Simulation summary

Crystal & Case & Method & Remark & Result \\
\hline
C2H5-precovered Ru(0001) (4.9 C2H5 per nm²) with adsorbed CH2CH2OH & A = 1.02 nm² & RPBE//rev-vdW-DF2 & the same calculation in rev-vdW-DF2 missed its lab check on clean surfaces; the layer has a lower arrangement that the search missed; the search may have missed a lower arrangement of the layer & E_f [CH4(g)/H2O(g)/H2(g) reference] 3.42 eV; E_ads − E_ads(clean surface), positive if weaker 0.92 eV \\
CHC adsorbed on Rh(211) precovered with 19.7 O per nm² & 1.07 nm² cell & RPBE//rev-vdW-DF2 & the same calculation in rev-vdW-DF2 missed its lab check on clean surfaces; the surface itself rearranges; the layer rearranges into a higher form than its reference, and a lower one may exist; an adsorbed state may be short-lived; may include a further rebuilding of the surface & ΔE_form (ref. CH4(g) and H2(g)) 4.54 eV; E_ads − E_ads(clean surface), positive if weaker 2.26 eV \\